Relaxed structures from a DFT study of interstitial O near the interface of amorphous HfO2 on monolayer WS2

They can include metastable forms and reference structures, such as a clean host or a free molecule. Learned potentials proposed many of the starting structures, and made any amorphous part.

A periodic cell (H8Hf46O97S32W16, charge -2), relaxed in r2SCAN+rVV10:
199
Lattice="12.6808 0 0 0 10.9819 0 0 0 19.6542" pbc="T T T"
S 11.114 1.533 1.446
S 11.105 6.998 1.44
S 0.034 9.758 1.433
S 9.517 9.772 1.442
S 1.611 1.534 1.473
S 4.75 1.543 1.51
S 7.9 1.53 1.452
S 0.025 4.266 1.468
S 3.185 4.285 1.535
S 6.32 4.281 1.501
S 9.519 4.258 1.464
S 1.611 7.012 1.49
S 4.741 7.043 1.55
S 7.9 7.014 1.483
S 3.196 9.774 1.498
S 6.335 9.776 1.516
W 0.008 0.602 3.008
W 9.516 0.614 2.991
W 7.93 3.36 3.022
W 11.108 3.354 3.027
W 0.008 6.099 3.029
W 9.511 6.099 3.012
W 1.595 8.848 3.035
W 11.112 8.847 2.986
W 7.939 8.854 3.038
W 3.169 0.62 3.066
W 6.344 0.624 3.065
W 1.587 3.353 3.062
W 4.762 3.36 3.089
W 3.172 6.11 3.097
W 6.34 6.108 3.074
W 4.763 8.863 3.091
S 1.55 1.51 4.595
S 4.758 1.523 4.646
S 7.964 1.536 4.57
S 11.084 1.504 4.57
S 6.37 4.271 4.629
S 9.521 4.274 4.586
S 12.67 4.277 4.606
S 1.566 7.028 4.625
S 7.951 7.026 4.606
S 11.085 7.025 4.553
S -0.001 9.752 4.564
S 3.155 9.771 4.634
S 6.373 9.774 4.634
S 9.543 9.765 4.565
S 3.167 4.268 4.657
S 4.769 7.027 4.659
H 7.722 0.679 7.064
O 6.766 0.947 7.083
H 11.188 7.349 7.071
O 2.319 1.897 7.22
O 12.005 2.535 7.293
H 9.481 3.402 7.258
O 11.918 10.556 7.297
H 6.262 5.487 7.429
O 12.088 7.416 7.414
O 3.516 6.589 7.54
O 9.154 10.835 7.483
O 1.485 4.688 7.609
O 6.733 6.329 7.551
Hf 10.703 1.073 7.692
O 5.212 3.92 7.7
O 4.256 9.735 7.941
O 9.196 2.81 7.974
O 1.838 9.629 8.025
Hf 3.483 4.717 8.226
Hf 0.941 2.775 8.332
Hf 2.916 0.423 8.393
O 10.976 4.933 8.418
O 4.798 1.218 8.517
O 7.407 9.028 8.515
Hf 12.574 9.188 8.473
Hf 5.988 10.513 8.534
Hf 6.396 2.555 8.566
Hf 0.052 5.754 8.62
Hf 3.228 8.1 8.717
O 1.257 7.398 9.139
Hf 7.096 7.134 9.283
O 7.478 0.797 9.427
O 0.91 1.056 9.353
O 10.595 8.753 9.417
Hf 9.034 10.064 9.377
O 2.904 3.144 9.526
O 7.411 4.195 9.512
O 8.979 6.315 9.47
O 10.542 0.601 9.6
Hf 9.511 4.308 9.635
O 5.125 7.716 9.618
O 0.627 4.193 10.027
O 3.474 5.545 10.101
O 2.984 0.097 10.377
O 0.363 9.596 10.432
O 12.076 6.474 10.468
O 5.822 2.515 10.554
O 11.061 3.123 10.632
O 5.682 10.488 10.601
O 8.331 8.466 10.844
Hf 10.09 7.282 10.935
O 2.991 8.192 10.878
O 6.5 6.122 11.095
O 8.491 2.649 11.183
Hf 0.82 7.808 11.232
Hf 1.054 0.421 11.256
Hf 2.668 3.97 11.33
Hf 6.909 0.995 11.414
Hf 10.189 1.517 11.409
O 10.153 5.273 11.44
Hf 4.572 6.716 11.375
O 8.777 10.873 11.36
Hf 6.766 4.085 11.52
Hf 12.068 4.628 11.68
Hf 3.998 10.042 11.752
O 1.382 5.507 11.996
O 1.642 2.258 12.1
O 4.725 4.439 12.181
O 11.53 8.178 12.157
O 11.947 0.701 12.312
O 5.233 8.476 12.443
O 2.046 10.199 12.554
Hf 8.176 9.264 12.744
O 4.536 0.511 12.955
O 9.17 7.351 13.008
O 6.694 2.428 13.084
O 8.079 4.655 13.071
O 1.378 7.86 13.114
O 7.054 10.832 13.206
O 3.65 6.556 13.298
O 9.723 1.632 13.402
O 12.189 3.546 13.415
O 2.659 3.995 13.631
O 9.866 9.773 13.568
O 12.092 6.11 13.713
Hf 1.685 6.039 14.044
Hf 10.959 7.899 14.067
Hf 11.088 0.292 14.212
Hf 1.22 2.564 14.155
O 5.92 5.953 14.239
Hf 8.425 2.982 14.271
Hf 4.987 7.791 14.341
Hf 5.788 0.861 14.432
Hf 4.514 4.47 14.396
Hf 7.964 6.248 14.407
O 7.132 8.3 14.435
Hf 1.537 9.424 14.418
O 12.167 9.518 14.624
O 1.618 0.517 14.704
O 3.486 9.082 14.883
O 4.66 2.487 15.091
Hf 11.455 4.744 15.22
O 9.904 6.159 15.171
O 12.348 1.726 15.397
O 0.831 4.511 15.352
O 7.425 1.749 15.539
O 10.073 3.245 15.512
O 7.733 4.493 15.536
O 1.327 7.49 15.451
O 3.276 5.647 15.559
O 5.64 10.258 15.679
O 10.082 0.505 15.889
O 9.787 8.707 15.952
O 2.18 2.569 16.128
O 5.17 7.763 16.384
O 11.9 6.521 16.461
O 7.761 6.894 16.515
O 5.214 4.444 16.629
Hf 7.026 8.863 16.601
O 1.571 9.644 16.703
Hf 1.205 0.695 16.753
Hf 3.828 9.472 16.887
Hf 11.131 2.062 17.08
Hf 4.16 2.458 17.078
Hf 10.077 7.096 17.139
O 11.739 4.058 17.21
O 3.276 0.507 17.31
Hf 1.145 3.956 17.32
Hf 7.116 5.032 17.342
Hf 0.748 7.697 17.293
O 7.983 10.497 17.256
Hf 10.168 10.157 17.439
O 11.989 0.1 17.465
Hf 7.671 1.535 17.5
Hf 3.718 5.932 17.477
O 2.999 7.868 17.844
O 5.725 1.563 17.904
O 1.536 5.888 17.914
O 11.517 8.445 17.976
O 0.477 2.19 18.053
O 3.166 3.951 18.094
O 7.761 3.41 18.174
O 5.584 9.38 18.177
O 9.664 1.259 18.254
O 9.092 5.633 18.255
O 8.86 8.465 18.32
O 5.59 6.062 18.537
H 9.475 4.835 18.638
H 5.8 10.235 18.578
H 5.74 6.914 18.967
H 8.698 8.221 19.237

A periodic cell (H8Hf46O97S32W16), relaxed in r2SCAN+rVV10:
199
Lattice="12.6808 0 0 0 10.9819 0 0 0 19.6542" pbc="T T T"
S 10.729 6.976 1.449
S 1.196 1.518 1.532
S 4.375 1.524 1.55
S 2.792 4.221 1.548
S 12.283 4.215 1.537
S 1.204 6.99 1.466
S 4.339 7.001 1.48
S 7.536 7.001 1.472
S 2.783 9.788 1.477
S 5.946 9.77 1.505
S 9.121 9.782 1.486
S 12.313 9.788 1.457
S 10.694 1.529 1.579
S 5.982 4.23 1.571
S 9.102 4.222 1.586
S 7.53 1.567 1.721
W 9.14 6.118 3.045
W 12.31 6.082 3.045
W 1.203 8.831 3.021
W 4.346 8.826 3.037
W 7.53 8.825 3.037
W 10.742 8.816 2.995
W 5.905 0.536 3.14
W 9.148 0.533 3.138
W 2.777 0.607 3.096
W 12.3 0.592 3.092
W 1.197 3.33 3.113
W 4.38 3.341 3.134
W 2.776 6.084 3.057
W 5.931 6.12 3.05
W 10.706 3.352 3.154
W 7.536 3.443 3.252
S 1.205 7.013 4.606
S 4.343 7.022 4.611
S 7.537 7.024 4.603
S 10.735 7.023 4.58
S 5.905 9.645 4.643
S 9.176 9.62 4.587
S 2.767 9.729 4.616
S 12.31 9.706 4.583
S 1.187 1.492 4.665
S 4.358 1.503 4.694
S 10.699 1.488 4.697
S 2.782 4.276 4.667
S 12.316 4.293 4.669
S 5.885 4.403 4.679
S 9.187 4.409 4.688
S 7.514 0.933 4.912
O 7.54 2.486 5.179
H 8.994 10.072 6.73
H 11.258 7.399 7.035
O 2.512 1.992 7.239
H 8.996 3.317 7.164
O 11.956 10.64 7.297
O 12.089 2.553 7.353
H 6.327 5.387 7.443
O 12.152 7.475 7.393
O 9.22 10.725 7.4
Hf 10.764 1.163 7.589
O 1.623 4.728 7.635
O 6.741 6.26 7.561
O 3.674 6.584 7.641
O 5.352 3.838 7.806
O 4.339 9.748 7.835
O 8.975 2.761 7.962
O 1.939 9.733 7.994
Hf 3.129 0.479 8.338
O 5.202 1.05 8.268
Hf 3.625 4.695 8.293
Hf 1.073 2.816 8.362
O 11.042 4.949 8.366
Hf 0.002 9.248 8.436
O 7.596 8.93 8.495
Hf 0.134 5.782 8.591
Hf 6.622 2.553 8.665
Hf 3.288 8.177 8.661
Hf 6.009 10.163 8.868
O 1.329 7.469 9.084
O 7.528 0.631 9.269
O 1.064 1.076 9.322
Hf 7.231 6.992 9.278
O 9.143 6.392 9.445
O 10.736 8.799 9.44
Hf 9.13 10.011 9.44
O 10.505 0.672 9.483
O 3.012 3.156 9.597
O 7.499 4.372 9.574
Hf 9.633 4.357 9.627
O 5.327 8.039 9.597
O 0.628 4.22 9.93
O 3.727 5.519 10.174
O 3.195 0.142 10.342
O 0.474 9.659 10.388
O 5.979 2.501 10.533
O 12.215 6.503 10.471
O 11.151 3.149 10.598
O 3.09 8.248 10.795
O 5.815 10.529 10.8
O 8.467 8.494 10.876
O 8.585 2.618 11.034
Hf 10.24 7.306 10.97
O 6.532 6.185 11.118
Hf 1.193 0.484 11.216
Hf 0.911 7.889 11.206
Hf 4.65 6.923 11.331
O 8.904 10.888 11.346
Hf 7.129 1.028 11.445
Hf 10.338 1.532 11.353
O 10.28 5.293 11.405
Hf 2.964 3.958 11.458
Hf 6.874 4.123 11.573
Hf 12.225 4.632 11.659
Hf 4.063 10.141 11.879
O 1.545 5.402 11.988
O 1.819 2.267 12.113
O 12.073 0.723 12.235
O 11.667 8.222 12.159
O 4.91 4.228 12.293
O 5.275 8.561 12.51
O 2.102 10.202 12.517
Hf 8.291 9.257 12.789
O 9.312 7.352 13.018
O 4.564 0.588 13.075
O 6.885 2.4 13.06
O 8.225 4.645 13.058
O 1.544 7.847 13.065
O 3.794 6.518 13.175
O 7.162 10.837 13.204
O 9.838 1.659 13.333
O 12.337 3.54 13.393
O 9.985 9.791 13.556
O 2.821 3.988 13.7
O 12.227 6.113 13.676
Hf 1.829 6.035 14.018
Hf 11.094 7.901 14.091
Hf 11.213 0.323 14.174
Hf 1.365 2.559 14.165
O 6.061 5.921 14.221
Hf 8.57 2.986 14.306
Hf 8.095 6.25 14.421
Hf 5.07 7.719 14.363
O 7.23 8.281 14.425
Hf 1.645 9.414 14.411
Hf 5.93 0.854 14.47
Hf 4.679 4.434 14.466
O 12.288 9.547 14.588
O 1.753 0.508 14.694
O 3.6 9.065 14.865
O 4.831 2.474 15.16
Hf 11.603 4.742 15.197
O 10.035 6.134 15.164
O 0.981 4.525 15.347
O 12.481 1.728 15.378
O 1.417 7.495 15.409
O 10.22 3.236 15.492
O 7.851 4.495 15.54
O 3.474 5.779 15.507
O 7.561 1.754 15.557
O 5.752 10.26 15.691
O 10.218 0.505 15.848
O 9.959 8.677 15.915
O 2.312 2.562 16.134
O 12.029 6.521 16.429
O 5.287 7.758 16.392
O 7.895 6.897 16.51
O 5.333 4.47 16.632
Hf 7.128 8.858 16.613
Hf 1.326 0.689 16.743
O 1.688 9.639 16.673
Hf 3.941 9.476 16.875
Hf 11.261 2.059 17.068
Hf 4.281 2.429 17.127
Hf 10.213 7.075 17.139
O 11.87 4.059 17.187
O 8.119 10.487 17.202
O 3.389 0.499 17.326
Hf 1.274 3.953 17.316
Hf 0.873 7.696 17.276
O 12.113 0.093 17.441
Hf 7.239 5.038 17.358
Hf 10.301 10.147 17.394
Hf 7.791 1.524 17.523
Hf 3.85 5.956 17.476
O 3.111 7.882 17.833
O 5.848 1.532 17.947
O 1.672 5.89 17.881
O 0.591 2.185 18.039
O 11.653 8.427 17.966
O 3.296 3.964 18.084
O 9.785 1.244 18.228
O 7.869 3.405 18.172
O 5.701 9.395 18.168
O 9.211 5.626 18.266
O 9.009 8.472 18.299
H 5.896 10.265 18.549
O 5.711 6.064 18.552
H 9.586 4.828 18.657
H 5.879 6.882 19.037
H 8.882 8.266 19.23

A periodic cell (H8Hf46O97S32W16, charge -1, net moment 1 μB), relaxed in r2SCAN+rVV10:
199
Lattice="12.6808 0 0 0 10.9819 0 0 0 19.6542" pbc="T T T"
S 1.611 1.229 1.526
S 7.906 1.223 1.478
S 11.122 1.23 1.489
S 0.034 3.973 1.505
S 6.317 3.983 1.528
S 9.517 3.966 1.485
S 1.617 6.717 1.541
S 7.906 6.721 1.523
S 11.11 6.71 1.488
S 0.035 9.456 1.498
S 9.526 9.46 1.51
S 4.746 1.236 1.553
S 3.184 3.979 1.577
S 4.737 6.734 1.598
S 3.196 9.469 1.558
S 6.337 9.453 1.561
W 9.52 0.313 3.031
W 7.928 3.058 3.047
W 9.512 5.796 3.046
W 0.009 0.305 3.064
W 3.17 0.317 3.12
W 6.346 0.314 3.09
W 1.589 3.052 3.107
W 4.766 3.06 3.126
W 11.107 3.065 3.051
W 0.01 5.801 3.069
W 3.172 5.804 3.141
W 6.344 5.803 3.107
W 1.597 8.546 3.094
W 7.94 8.55 3.094
W 11.114 8.546 3.051
W 4.763 8.553 3.143
S 1.556 1.215 4.647
S 7.963 1.225 4.578
S 11.084 1.23 4.601
S 9.517 3.968 4.614
S 12.668 3.981 4.633
S 7.955 6.713 4.644
S 11.085 6.709 4.598
S 0.001 9.458 4.621
S 9.542 9.477 4.622
S 4.772 1.224 4.679
S 3.171 3.963 4.692
S 6.381 3.966 4.655
S 1.567 6.721 4.669
S 4.777 6.711 4.697
S 3.162 9.463 4.683
S 6.374 9.473 4.679
O 7.355 2.161 7.035
H 7.831 1.304 7.127
H 11.191 7.37 7.089
O 2.412 1.966 7.191
O 12.166 2.581 7.2
O 11.946 10.6 7.234
O 9.188 0.07 7.439
H 6.227 5.512 7.402
O 12.105 7.481 7.378
O 3.509 6.773 7.499
O 5.111 4.037 7.624
O 1.518 4.805 7.568
O 6.59 6.4 7.56
Hf 10.816 1.194 7.698
H 8.667 2.742 7.677
O 4.203 9.773 7.856
O 1.81 9.711 8.018
O 9.536 2.87 8.145
Hf 3.47 4.92 8.213
Hf 1.042 2.881 8.292
Hf 2.921 0.45 8.351
O 4.906 1.071 8.37
O 11.028 5.07 8.438
O 7.437 9.072 8.443
Hf 12.523 9.255 8.461
Hf 6.159 2.653 8.574
Hf 0.084 5.854 8.63
Hf 3.183 8.22 8.732
Hf 5.84 10.235 8.93
O 1.24 7.52 9.154
O 7.334 0.697 9.32
O 0.965 1.169 9.315
Hf 7.122 7.178 9.252
Hf 9.021 10.198 9.277
O 8.975 6.41 9.414
O 10.567 8.821 9.356
O 2.992 3.297 9.501
O 7.391 4.253 9.467
O 10.641 0.621 9.595
Hf 9.53 4.381 9.581
O 5.194 8.122 9.644
O 0.679 4.288 10.015
O 3.493 5.753 10.068
O 3.023 0.145 10.364
O 0.341 9.715 10.406
O 12.089 6.58 10.477
O 5.793 2.568 10.607
O 11.086 3.22 10.62
O 8.306 8.558 10.822
Hf 10.079 7.382 10.901
O 2.977 8.296 10.912
O 5.648 10.609 10.861
O 6.441 6.223 11.007
O 8.489 2.706 11.123
Hf 1.039 0.535 11.218
Hf 0.794 7.941 11.247
Hf 2.671 4.087 11.321
O 8.797 10.968 11.294
Hf 7.004 1.121 11.406
Hf 10.226 1.598 11.361
O 10.153 5.376 11.408
Hf 4.549 6.881 11.4
Hf 6.749 4.181 11.483
Hf 12.07 4.734 11.665
Hf 3.908 10.141 11.887
O 1.389 5.611 11.991
O 1.67 2.365 12.071
O 11.504 8.295 12.134
O 4.716 4.553 12.155
O 11.963 0.818 12.299
O 5.206 8.588 12.485
O 1.939 10.293 12.549
Hf 8.158 9.361 12.719
O 8.055 4.75 13.034
O 9.154 7.452 12.986
O 6.694 2.518 13.07
O 1.365 7.958 13.126
O 4.371 0.561 13.157
O 7.047 10.952 13.182
O 3.65 6.656 13.281
O 9.717 1.734 13.354
O 12.207 3.653 13.398
O 9.843 9.885 13.543
O 2.665 4.096 13.625
O 12.086 6.219 13.701
Hf 1.681 6.137 14.039
Hf 10.937 8.003 14.046
Hf 1.227 2.657 14.142
Hf 11.072 0.403 14.192
O 5.919 6.049 14.22
Hf 8.423 3.082 14.257
Hf 5.787 0.952 14.436
Hf 4.517 4.566 14.385
Hf 7.961 6.346 14.389
Hf 4.983 7.877 14.373
O 7.126 8.396 14.427
Hf 1.503 9.517 14.443
O 12.138 9.619 14.617
O 1.61 0.608 14.709
O 3.466 9.163 14.881
O 4.691 2.608 15.101
Hf 11.459 4.847 15.207
O 9.902 6.262 15.15
O 0.836 4.616 15.344
O 12.349 1.834 15.383
O 7.436 1.859 15.54
O 10.078 3.347 15.485
O 7.735 4.593 15.518
O 3.293 5.772 15.545
O 1.308 7.583 15.457
O 5.646 10.34 15.679
O 10.079 0.614 15.872
O 9.774 8.808 15.936
O 2.187 2.672 16.119
O 5.172 7.858 16.41
O 11.887 6.612 16.47
O 7.763 6.987 16.498
O 5.217 4.561 16.633
Hf 7.033 8.967 16.605
Hf 1.207 0.799 16.75
O 1.558 9.742 16.706
Hf 3.824 9.576 16.885
Hf 11.133 2.163 17.066
Hf 4.165 2.565 17.075
Hf 10.06 7.19 17.125
O 11.741 4.154 17.197
O 7.989 10.607 17.245
O 3.278 0.609 17.306
Hf 1.148 4.058 17.31
Hf 7.118 5.132 17.329
Hf 0.733 7.791 17.296
Hf 10.165 10.257 17.413
O 11.985 0.202 17.452
Hf 7.674 1.643 17.496
Hf 3.728 6.043 17.471
O 5.726 1.665 17.91
O 1.534 5.99 17.909
O 2.997 7.974 17.851
O 11.487 8.543 17.978
O 0.484 2.291 18.05
O 3.17 4.064 18.09
O 9.668 1.365 18.249
O 7.76 3.515 18.177
O 5.578 9.519 18.18
O 9.101 5.727 18.26
O 8.815 8.557 18.296
O 5.61 6.174 18.541
H 5.782 10.402 18.527
H 9.482 4.914 18.613
H 5.769 7.045 18.925
H 8.671 8.335 19.22

A periodic cell (H8Hf46O97S32W16, charge -1, net moment 1 μB), relaxed in r2SCAN+rVV10:
199
Lattice="12.6808 0 0 0 10.9819 0 0 0 19.6542" pbc="T T T"
S 1.6 1.501 1.509
S 4.74 1.508 1.542
S 7.894 1.498 1.481
S 11.105 1.498 1.481
S 0.018 4.233 1.502
S 6.311 4.249 1.529
S 9.509 4.228 1.492
S 1.603 6.978 1.526
S 7.893 6.984 1.513
S 11.097 6.97 1.474
S 0.024 9.725 1.473
S 3.186 9.739 1.538
S 6.325 9.739 1.547
S 9.508 9.738 1.48
S 3.175 4.25 1.569
S 4.733 7.005 1.58
W -0.001 0.57 3.046
W 9.505 0.581 3.024
W 7.919 3.328 3.049
W 9.501 6.067 3.04
W 11.101 8.815 3.023
W 3.16 0.589 3.103
W 6.336 0.591 3.092
W 1.579 3.318 3.098
W 4.754 3.326 3.119
W 11.098 3.323 3.055
W 3.165 6.075 3.129
W 6.333 6.074 3.102
W 12.678 6.065 3.061
W 1.585 8.811 3.072
W 4.754 8.825 3.123
W 7.929 8.821 3.071
S 1.546 1.48 4.627
S 7.95 1.504 4.593
S 11.074 1.478 4.596
S 9.511 4.243 4.611
S 12.659 4.244 4.634
S 7.942 6.992 4.634
S 11.075 6.988 4.582
S 9.531 9.736 4.598
S 12.67 9.719 4.596
S 4.756 1.49 4.673
S 3.161 4.234 4.685
S 6.363 4.239 4.654
S 1.558 6.989 4.656
S 4.764 6.989 4.687
S 3.149 9.733 4.663
S 6.364 9.743 4.662
H 7.727 0.688 7.082
O 6.769 0.958 7.079
H 11.133 7.361 7.149
O 2.317 1.917 7.195
O 12.014 2.543 7.263
H 9.552 3.424 7.276
O 11.915 10.566 7.277
H 6.262 5.501 7.434
O 12.06 7.431 7.408
O 6.732 6.346 7.54
O 3.511 6.61 7.525
O 9.159 10.858 7.474
O 1.482 4.709 7.593
Hf 10.71 1.088 7.705
O 5.204 3.936 7.686
O 4.249 9.756 7.928
O 9.228 2.823 7.967
O 1.833 9.649 8.008
Hf 3.478 4.738 8.221
Hf 0.936 2.799 8.328
Hf 2.908 0.439 8.387
O 10.972 4.948 8.406
O 4.793 1.232 8.508
O 7.408 9.046 8.505
Hf 12.57 9.202 8.466
Hf 5.979 10.52 8.548
Hf 6.384 2.571 8.568
Hf 0.048 5.771 8.618
Hf 3.223 8.121 8.709
O 1.249 7.422 9.123
O 0.906 1.074 9.337
Hf 7.096 7.15 9.279
O 7.474 0.815 9.415
O 10.591 8.762 9.406
Hf 9.033 10.073 9.377
O 2.895 3.157 9.507
O 7.41 4.204 9.503
O 8.975 6.329 9.466
O 10.549 0.601 9.605
Hf 9.509 4.321 9.633
O 5.124 7.74 9.607
O 0.614 4.208 10.005
O 3.475 5.556 10.093
O 2.98 0.11 10.368
O 0.357 9.615 10.42
O 12.078 6.489 10.467
O 5.816 2.531 10.551
O 11.059 3.132 10.624
O 5.678 10.508 10.602
O 8.33 8.481 10.836
Hf 10.089 7.293 10.934
O 2.986 8.206 10.867
O 6.493 6.136 11.083
Hf 1.048 0.439 11.248
O 8.487 2.661 11.177
Hf 0.815 7.83 11.227
Hf 2.681 3.979 11.333
Hf 6.914 1.016 11.414
Hf 10.189 1.529 11.41
O 10.154 5.284 11.434
Hf 4.567 6.737 11.368
O 8.773 10.888 11.353
Hf 6.764 4.102 11.518
Hf 12.071 4.637 11.676
Hf 3.991 10.061 11.754
O 1.388 5.504 11.989
O 1.64 2.275 12.089
O 4.723 4.451 12.176
O 11.527 8.197 12.151
O 11.946 0.715 12.311
O 5.226 8.492 12.438
O 2.034 10.211 12.543
Hf 8.174 9.278 12.741
O 4.522 0.526 12.96
O 9.169 7.364 13.002
O 6.691 2.442 13.079
O 8.075 4.669 13.069
O 1.376 7.869 13.106
O 7.047 10.845 13.197
O 3.65 6.568 13.292
O 9.719 1.644 13.4
O 12.187 3.555 13.41
O 2.664 4.001 13.628
O 9.861 9.788 13.568
O 12.091 6.12 13.701
Hf 1.687 6.048 14.037
Hf 10.96 7.912 14.062
Hf 11.086 0.305 14.213
Hf 1.22 2.575 14.152
O 5.919 5.965 14.239
Hf 8.424 2.998 14.273
Hf 4.986 7.803 14.337
Hf 5.784 0.875 14.428
Hf 4.516 4.481 14.397
Hf 7.963 6.262 14.406
O 7.13 8.314 14.431
Hf 1.536 9.435 14.412
O 12.166 9.53 14.622
O 1.619 0.529 14.701
O 3.487 9.098 14.877
O 4.667 2.503 15.099
Hf 11.456 4.757 15.212
O 9.903 6.172 15.168
O 0.832 4.521 15.345
O 12.35 1.739 15.399
O 1.334 7.501 15.443
O 7.423 1.763 15.537
O 10.073 3.258 15.511
O 7.734 4.509 15.54
O 3.276 5.655 15.558
O 5.642 10.275 15.681
O 10.081 0.522 15.893
O 9.789 8.722 15.955
O 2.183 2.581 16.128
O 11.901 6.54 16.447
O 5.169 7.778 16.383
O 7.761 6.912 16.518
O 5.215 4.461 16.64
Hf 7.024 8.883 16.595
O 1.572 9.656 16.697
Hf 1.206 0.708 16.75
Hf 3.825 9.484 16.882
Hf 11.133 2.077 17.08
Hf 4.161 2.469 17.083
Hf 10.078 7.107 17.136
O 11.741 4.075 17.207
O 3.277 0.52 17.315
Hf 1.147 3.97 17.314
Hf 7.114 5.05 17.344
Hf 0.749 7.709 17.284
O 7.984 10.511 17.266
Hf 10.171 10.169 17.437
O 11.991 0.113 17.47
Hf 7.673 1.552 17.496
Hf 3.719 5.944 17.475
O 3.001 7.882 17.849
O 5.729 1.575 17.916
O 1.535 5.901 17.915
O 11.523 8.451 17.983
O 0.48 2.206 18.056
O 3.166 3.964 18.103
O 7.756 3.427 18.184
O 5.583 9.401 18.181
O 9.665 1.278 18.263
O 9.097 5.649 18.269
O 8.872 8.478 18.331
H 5.798 10.271 18.549
H 9.481 4.831 18.606
O 5.591 6.095 18.551
H 5.741 6.982 18.902
H 8.719 8.218 19.244
